First-principles data

dangling bond on an N atom bonded to two Si and one Ga, near Si3N4/polar-GaN interfaces, amorphous Si3N4 on GaN(0001) (Ga face), interface no. 1, 1.1 Å from the interface into the Si3N4 by HSE06 hybrid DFT (remark: one site in one model; this method missed its lab check) → vertical charge transition level above the GaN VBM (charge 0 → -1) 2.53 eV, relaxation energy after the vertical transition from charge 0 to -1 0.98 eV, vertical charge transition level above the GaN VBM (charge -1 → 0) 0.70 eV, relaxation energy after the vertical transition from charge -1 to 0 0.85 eV, mass-weighted distortion ΔQ (0/-1) 1.8 amu^½ Å
interstitial H near the interface of Al2O3 on GaN(0001), 2.0 Å into the amorphous Al2O3 from interface 2, the N face, (000-1), of GaN against Al2O3, bonded to 1 O at charge +1, bonded to 2 Al at charge -1 by HSE06 hybrid DFT (remark: one site in one model; a metastable level; its depth differs with its charge; this method missed its lab check; includes rebonding) → vertical charge transition level above the GaN VBM (charge 0 → -1) 3.38 eV, relaxation energy after the vertical transition from charge 0 to -1 2.35 eV, mass-weighted distortion ΔQ (0/-1) 9.8 amu^½ Å
an N vacancy near the interface of SiO2 on the polar faces of GaN, 1.3 Å into the GaN from interface 1, the Ga face, (0001), of GaN against SiO2, at a site bonded to 4 Ga by HSE06 hybrid DFT (remark: one site in one model; one charge is only metastable; the defect moves or rebonds away from this site; includes a wider rearrangement of the stack; this method missed its lab check; includes rebonding) → vertical charge transition level above the GaN VBM (charge -2 → -1) 3.05 eV, relaxation energy after the vertical transition from charge -2 to -1 1.29 eV, mass-weighted distortion ΔQ (-1/-2) 21.8 amu^½ Å